Calculated properties

1. LuAl2GaN4 (Pmm2): r²SCAN+D3(BJ) (remark: doubtful: it includes the strain energy of another functional's geometry) ΔHf -1.35 eV/atom
2. K2PdS3 (C2/m): BLYP (remark: doubtful: it includes the strain energy of another functional's geometry) ΔHf -0.70 eV/atom
3. Ge9Si (I-4): MACE-MPA-0 (machine-learned potential) ΔHf 0.00 eV/atom
4. CsGeBr3 (Pnma): GGA-PBEsol ΔHf -1.23 eV/atom
5. MgZnCdHgSe4 (I-4): rev-vdW-DF2 ΔHf -0.64 eV/atom
6. Zr3TiSe8 (R-3m): r²SCAN (remark: doubtful: it includes the strain energy of another functional's geometry) ΔHf -1.49 eV/atom
7. CaRhNiPb2 (I-4m2): SOGGA ΔHf -0.09 eV/atom
8. HfZr3Se6Te2 (P3m1): rVV10 ΔHf -1.18 eV/atom
9. Mg4GeSiO8 (P3m1): DFT-LDA ΔHf -2.99 eV/atom
10. CdZn3STe3 (Amm2): GGA-PBEsol ΔHf -0.46 eV/atom
11. In2Al3P4As (R3m): DFT-LDA ΔHf -0.42 eV/atom
12. Hf3Pt2 (P-3m1): AM05 ΔHf -0.64 eV/atom
13. Li6TePo2 (Immm): optB86b-vdW (remark: doubtful: it includes the strain energy of another functional's geometry) ΔHf -0.94 eV/atom
14. TaHfVN3 (P-6): GGA-PBEsol ΔHf -1.27 eV/atom
15. TiAg2 (I4/mmm): PET-OMat-S (machine-learned potential) ΔHf 0.04 eV/atom
16. NaNO2 (Imm2): WC (remark: doubtful: it includes the strain energy of another functional's geometry) ΔHf -0.89 eV/atom [expt.: formation enthalpy = -85.9 kcal/mol (298 K)]
17. ZrTa2Ru6In3 (Cmmm): r²SCAN+SOC ΔHf -0.45 eV/atom
18. TiPd2 (Immm): TM ΔHf -0.60 eV/atom
19. In6P2AsSb3 (P3m1): rSCAN (remark: doubtful: it includes the strain energy of another functional's geometry) ΔHf -0.25 eV/atom
20. SrPb2Br5Cl (Cm): PBEsol+D3(BJ) (remark: doubtful: it includes the strain energy of another functional's geometry) ΔHf -1.56 eV/atom
21. kesterite CuAgZnSnS4: HSE (remark: doubtful: it includes the strain energy of another functional's geometry) ΔHf -0.51 eV/atom
22. W2Al (I4/mmm): MACE-MPA-0 (machine-learned potential) ΔHf -0.01 eV/atom
23. Ga2Al2Te5Se (Cm): r²SCAN+D3(BJ) ΔHf -0.48 eV/atom
24. Rb3InH6 (Fm-3m): PET-OMat-S (machine-learned potential) ΔHf -0.07 eV/atom
25. ZrTa2Mo6 (P-31m): LAK ΔHf -0.04 eV/atom
26. Rb2ZnGeTe4 (I-42m): DFT-LDA ΔHf -0.60 eV/atom
27. In8P4As3Sb (P3m1): r²SCAN+rVV10 ΔHf -0.30 eV/atom
28. Ti4C3N (Cmmm): DFT-LDA ΔHf -1.28 eV/atom
29. AgPdSn2 (P4/mmm): SCAN+rVV10 (remark: doubtful: it includes the strain energy of another functional's geometry) ΔHf -0.08 eV/atom
30. NaICl2 (C2/c): rMS-RPBEl ΔHf -0.95 eV/atom
31. AgAuCaGeTe4 (I-4): GGA-PBEsol ΔHf -0.30 eV/atom
32. Cr4Zn (I4/m): HSE ΔHf 1.02 eV/atom